DFT results

IrCa₃Si₃ [Cmcm]; r2SCAN; unscreened Drude plasma frequency ħω_p: 2.93 eV; unscreened plasma energy (minimum over polarisation directions): 1.54 eV; energy of the lowest plasmon mode: 15.03 eV; total solar absorptance of an opaque surface: 54 %; VLT (10 nm film): 31 %; width of the energy range where the principal components of Re ε differ in sign: 0.03 eV
CuCaAs₂ [Pnma]; r2SCAN; V/N: 20 Å³ per atom
La4CoNi3 [Pmm2]; r2SCAN; zz component of the Co electric-field-gradient tensor in its principal axis system: 5.43 ×10²¹ V/m²; quadrupole asymmetry parameter for cobalt: 0.22; magnitude of the Co quadrupole coupling constant: 55.1 MHz; highest zero-field quadrupole resonance frequency of the Co nuclei: 11.8 MHz
Zn₈PtPd₂ [C2/m]; r2SCAN; V/N: 14 Å³ per atom
MgCu₂O₄ [I4₁/amd]; r2SCAN; average volume of copper atoms by Bader partitioning: 8.9 Å3; average volume of magnesium atoms by Bader partitioning: 5.4 Å3; average volume of oxygen atoms by Bader partitioning: 13.9 Å3
MnSbPoO₆ [Cc]; r2SCAN+U; magnitude of the Sb quadrupole coupling constant: 104 MHz; highest zero-field quadrupole resonance frequency of the Sb nuclei: 30.7 MHz; zz component of the Po electric-field-gradient tensor in its principal axis system: 16.6 ×10²¹ V/m²; quadrupole asymmetry parameter for polonium: 0.54
Sc3GaO [Cmcm]; r2SCAN; first-neighbor distance r(Sc–O): 2.24 Å; first-neighbor distance r(Sc–Ga): 2.83 Å
PuCo₂CsCl₈ [R32]; r2SCAN+U; formation enthalpy: -1.7 eV per atom
NiYbC₂ [Amm2]; r2SCAN; C11: 181 GPa; C12: 55.0 GPa; C13: 59.9 GPa; C22: 374 GPa; C23: 131 GPa; C33: 317 GPa
Rh₄Sr₃Ge₄ [I4̄3m]; r2SCAN; Sr 4d partial density of states at the Fermi level per eV per Sr atom: 0.33; Rh 4d partial density of states at the Fermi level per eV per Rh atom: 0.43; Ge 4s partial density of states at the Fermi level per eV per Ge atom: 0.045; Ge 4p partial density of states at the Fermi level per eV per Ge atom: 0.33
α-tetraphosphorus pentasulfide; r2SCAN+rVV10 shifted to the HSE06 gap; absorption threshold for vertical transitions at α = 1 μm⁻¹: 3.34 eV; calculated excess of the optical onset over the energy gap: 0.15 eV; absorption threshold for vertical transitions at α = 10 μm⁻¹: 3.78 eV; coefficient of direct absorption for 589 nm light: 0.00 per μm; ideal solar cell efficiency η (thickness L = 0.5 μm, direct absorption): 2.0 %
RbNpO₁₁N₃ [R3̄c]; r2SCAN+U; neptunium site moment: 0.79 μB